Computed values

Calculations on a Ga dangling bond with two As and one O back-bond near the Al2O3/cation-terminated In0.5Ga0.5As(001) interface (0.5 Å into the In0.5Ga0.5As from interface 2, the lower cation-terminated (001) face of In0.5Ga0.5As against Al2O3, total charge 0, reaction: among the atoms of Ga-H + H′2, a step that breaks In-H and H-H and forms Ga-H, In-O and H-H) with RPBE (remark: one path at one site in one model; the reactants have a lower arrangement; not checked against measurements) yield a ΔE_rxn of -0.26 eV.